Simulation summary

At the r²SCAN+D3(BJ) level, C22H10Cl4N2 (space group P-1) (at 6 GPa) shows an effective mass of electrons of 1.02 m₀.

According to HSE06 hybrid DFT, Cs3NbO4 (space group Imm2) (+1.5% biaxial strain in the (001) plane) has an effective mass of electrons of 0.54 m₀.

According to OFR2, CaMnF6 (space group Fm-3m) (remark: doubtful) has an effective mass of electrons of 4.95 m₀.

At the HSE06+D3(BJ) level, C32H34N2O2S2 (space group P-1) (at 4.5 GPa) (remark: doubtful) shows an effective mass of electrons of 1.53 m₀.

At the HSE06+D3 level, C2N2Te (space group Cmce) (at 1.5 GPa) shows an effective mass of electrons of 0.79 m₀.

At the rev-vdW-DF2+U level, C10H24Cu2N4O8 (space group P-1) (at 1 GPa) (remark: not the ground state; doubtful) shows an effective mass of electrons of 4.79 m₀.

At the HISS+SOC level, Cd3BeTe3S (space group R3m) shows an effective mass of electrons of 0.16 m₀.

At the r2SCAN meta-GGA level, TiAlLaO5 (space group C2/c) (using the LaAlSiO5 cell parameters) (remark: doubtful) shows an effective mass of electrons of 3.88 m₀.

According to EV93, AuAlSnSe4 (space group I-4) has an effective mass of electrons of 0.22 m₀.

At the r²SCAN+rVV10 level, NiLa4O8 (space group Cmmm) shows an effective mass of electrons of 2.19 m₀.

At the AM05 level, Ga2MgTe4 (space group Aem2) shows an effective mass of electrons of 0.26 m₀.

At the PBEsol+D3(BJ) level, C10H8N2 (space group P2_1/c) (at 3 GPa) shows an effective mass of electrons of 4.46 m₀.

At the TASK level, GeBi2Te4 (space group R-3m) (+2% biaxial strain in the (10-10) plane) shows an effective mass of electrons of 0.18 m₀.

At the DFT-LDA level, AlIn2N3 (space group Cm) shows an effective mass of electrons of 0.10 m₀.

At the TASK level, AlB4N5 (space group I-4) (uniaxially strained by +3% along [001], zero transverse strain) shows an effective mass of electrons of 0.39 m₀.

At the DFT (PBEsol) level, MgSn2Se3 (space group C2/m) (C2/m order) (remark: doubtful: the gap is so narrow that the bands may be inverted) shows an effective mass of electrons of 0.21 m₀.

According to DFT (PBEsol), Al6Pb4O12Te (space group I-43m) has an effective mass of electrons of 0.77 m₀.

At the DFT (PBEsol) level, ordered MgCu2Si0.5Ge0.5S3Se (space group Cm) shows an effective mass of electrons of 0.20 m₀.

According to DFT (PBEsol), TlAsP2S6 (space group P21) has an effective mass of electrons of 0.44 m₀.

According to optB86b-vdW, TiSi3O8 (space group P2/m) ((001) in-plane biaxial strain of +0.5%) (remark: doubtful) has an effective mass of electrons of 1.14 m₀.

At the r2SCAN meta-GGA level, Mg2GeO4 (space group I-42d) (using the Mg2SiO4 cell parameters) shows an effective mass of electrons of 0.37 m₀.

According to DFT (PBEsol), PtSrCl6 (space group R-3m) (remark: doubtful) has an effective mass of electrons of 0.40 m₀.

According to DFT (PBEsol), ordered BeAl0.5Ga0.5SiN3 (space group P1) has an effective mass of electrons of 0.38 m₀.

According to DFT (PBEsol), ZnCu2SiS4 (space group Pc) has an effective mass of electrons of 0.20 m₀.